r²SCAN gives MoPt3Ni3 (space group P63/m) a lattice constant a of 7.056 Å and a lattice constant c of 4.317 Å.

SCAN+rVV10 predicts that La2Sn2O7 pyrochlore has a calculated widest gap near the Fermi level of 3.515 eV and a calculated gap between filled and empty levels of 3.515 eV. Measurements on it find an optical gap of 3.93 eV (cubic, hydrothermal powder, 13 nm crystallites, from absorption edge, UV-vis diffuse reflectance).

GGA-PBEsol gives a neutral Se antisite on the S site (Se(S)) (site 2 of 2) in Pb7S3Se4 (space group C2/m) (28-atom cell, from the pure elements) (remark: doubtful: it relaxed to a cell whose proportions differ from the given one's by over 8%) a formation energy of 0.04 eV.

HSE gives Tl6SI4 (space group P4/mnc) a calculated widest gap near the Fermi level of 2.237 eV and a calculated gap between filled and empty levels of 2.237 eV. When Tl6SI4 (P4/mnc) is measured, the band gap is 2.04 eV (direct).

GGA-PBEsol gives Zr6AlGaSe2 (space group Amm2) a longitudinal speed of sound in a polycrystal of 5.280 km/s, a transverse speed of sound in a polycrystal of 2.724 km/s and an elastic Debye temperature of 330.8 K.

LDA predicts that Al-site As (As(Al)) (next to 9 Al and 3 Mn) in Mn5Al8 (space group R3m) (1 in 16) (remark: doubtful: the smearing may have much effect on the result) has a net spin moment of the cell of 0.017 μB and a largest spin moment on one atom of 0.006 μB.

GGA-PBEsol predicts that the (100) surface of Pd5Zn2Si (space group Pbam) (13.4 Å film) has a work function of 4.57 eV.

LDA predicts that Zr-site W (W(Zr)) in HfZrN2 (space group P-6m2) (1 in 9) has a density of states within about 0.4 eV of the Fermi level of 0.278 states/eV per atom.